Within HSE, RbAuF2 (P63/mmc) is found to have a computed least direct gap of 5.26 eV, a computed band gap with spin-orbit coupling of 4.34 eV and a computed least direct gap with spin-orbit coupling of 4.90 eV.
Within r2SCAN+U shifted to the HSE06 gap, Ca2CoF7 (Pnma) is found to have a refractive index at long wavelengths of 1.51, an electronic permittivity of 2.27, a refractive index at 589 nm of 1.52, a birefringence at long wavelengths of 0.046, a birefringence at 589 nm of 0.052 and a Abbe number of 42.